Simulation summary

trigonal Ti2CO2 (P-3m1) by r2SCAN+rVV10 -> crystallographic density Dx 4.30 g/cm³, signed distance to the hull of all other phases (positive above) 154 meV atom⁻¹, atomization energy per atom 6.94 eV/atom
hexagonal Rb3MoI3Br3 (P6_3) by r2SCAN+rVV10 -> E_f -1.27 eV/atom
ZnNi2Co2O5 (Immm) by r2SCAN+U fit to orders -> θCW (fit to energies of magnetic configurations) -198 K
tetragonal Sr4CrRuTc2O12 (P4/m) by r2SCAN+U -> E_f -2.49 eV/atom
NbW (Fd-3m) by DFT-r2SCAN -> calculated band gap 0.00 eV
trigonal lithium copper sulfide Li4Cu7S7 (P3m1) by DFT-r2SCAN -> E_f -0.65 eV/atom
rhombohedral nickel ruthenium fluoride NiRuF6 (R-3) by r2SCAN+U -> E_AFM − EFM at the same geometry -14.2 meV per magnetic atom, change in ferromagnetic stabilization energy per 1% increase in volume 1.06 meV per magnetic atom, ratio of local moment magnitudes in the ferromagnetic state to those in the antiferromagnetic state 1.02, relative volume excess of the ferromagnetic state over the antiparallel spin state 0.92 %, fraction of the energy advantage of antiparallel over parallel spins lost on a 1% increase in volume 7.5 %, energy difference EFM − E_AFM at the same geometry 14 meV per magnetic atom
EuSO4 (P21/m) by DFT-r2SCAN -> volume 12.9 Å^3/atom
monoclinic lanthanum cerium oxide La2CeO5 (P2_1/m) by DFT-r2SCAN -> total magnetic moment per atom 0.00 Bohr magnetons per atom
orthorhombic CaYO2(NO2) (Cmm2) by PBEsol, Reuss's bound at 300 K -> bulk modulus in the Reuss approximation at 300 K calculated with the PBEsol functional 58.1 GPa
monoclinic zinc tungstate by DFT-HSE06 -> calculated band gap 4.41 eV
tetragonal intermetallic LaEuMg (I4mm) by DFT-PBE -> maximum on-site magnetic moment 6.94 μ_B, Js 0.00 T, absolute value of the spin polarization at EF 0.0 %, energy of the lowest non-ferromagnetic order relative to the ferromagnetic state -11.9 meV per magnetic atom
tetragonal RbTi2OTe2 (P4/mmm) by r2SCAN+rVV10 -> incompressibility 48 GPa
orthorhombic Mn2NCl (Pna2_1) by r2SCAN+rVV10 -> crystallographic density Dx 3.92 g/cm³, signed distance to the hull of all other phases (positive above) 181 meV atom⁻¹, atomization energy per atom 4.10 eV/atom
tetragonal potassium gallium chromium fluoride K4GaCr2F12 (I4_1md) by DFT-r2SCAN -> volume 14.3 Å^3/atom
Ag2MnTe3 (Imm2) by DFT-r2SCAN -> volume 30.8 Å^3/atom
orthorhombic potassium manganese sulfide K3MnS4 (Fmm2) by DFT-PBE -> E_f -0.91 eV/atom
cubic calcium tungstate (F-43m) by DFT-HSE06 -> calculated lowest direct bandgap 6.41 eV, crystallographic density Dx 2.45 g/cm³ [experiment: CaWO4 (I41/a): density 6.062 g/cm³ (293 K)]
monoclinic CrVSCl3 (C2/c) by r2SCAN+U+rVV10 -> volume 19.4 Å^3/atom
CaLu4ON4 (I4/mmm) by DFT-r2SCAN -> E_f -2.27 eV/atom
tetragonal Cu2PO4 (I-42m) by DFT-r2SCAN -> crystallographic density Dx 4.49 g/cm³, signed distance to the hull of all other phases (positive above) 31 meV atom⁻¹, atomization energy per atom 4.74 eV/atom, density of states at the Fermi level 0.35 per eV per atom
LiBi2SbO6 (P21/c) by DFT-HSE06 -> calculated lowest direct bandgap 4.32 eV, crystallographic density Dx 8.32 g/cm³, signed distance to the hull of all other phases (positive above) 46 meV atom⁻¹
trigonal sodium titanium chloride NaTi2Cl6 (P-31m) by rev-vdW-DF2 -> E_f -1.76 eV/atom
tetragonal intermetallic YFe8Co4 (I4/mmm) by DFT-r2SCAN -> total magnetic moment per atom 2.19 Bohr magnetons per atom
monoclinic potassium cyanide (Cc) by DFT-r2SCAN -> volume 22.5 Å^3/atom
orthorhombic AlHF2 (Ima2) by DFT-HSE06 -> calculated lowest direct bandgap 6.82 eV
rhombohedral lead mercury fluoride PbHgF6 (R-3) by DFT-r2SCAN -> crystallographic density Dx 6.77 g/cm³, signed distance to the hull of all other phases (positive above) -23 meV atom⁻¹, atomization energy per atom 2.97 eV/atom
Ho3Pt4Al4 (Immm) by DFT-PBE -> crystallographic density Dx 10.95 g/cm³, signed distance to the hull of all other phases (positive above) 7 meV atom⁻¹, density of states at the Fermi level 0.63 per eV per atom
TaNbRe2 (Fm-3m), no spin by DFT-r2SCAN -> crystallographic density Dx 16.55 g/cm³, atomization energy per atom 7.80 eV/atom, density of states at the Fermi level 0.23 per eV per atom
CoZrF7 (Cmcm) by DFT-r2SCAN -> total magnetic moment per atom 0.00 Bohr magnetons per atom
trigonal yttrium silver telluride YAgTe2 (P3m1) by optB86b-vdW -> crystallographic density Dx 5.98 g/cm³ [experiment: density 6.6 g/cm³ (trigonal, CuScS2 type, X-ray)]
θ-alumina (C2/m) by DFT-PBE -> E_f -2.97 eV/atom [experiment: Al2O3 (phase not stated): formation enthalpy -1675 kJ/mol]